Within r²SCAN+rVV10, the ligand transfer F* + Htfac → tfac* + HF (tfac = trifluoroacetylacetonate), which hands tfac to a top Hf atom (originally bonded to 5 F and 3 O) on fluorinated monoclinic HfO2(-111) surface at a F coverage of 18.3 nm⁻² (1.31 nm² surface cell) (remark: the starting site has a lower form; the surface is metastable, as it has a lower form) is found to have a bond distance of the new O–Hf bond in the final state of 2.05 Å.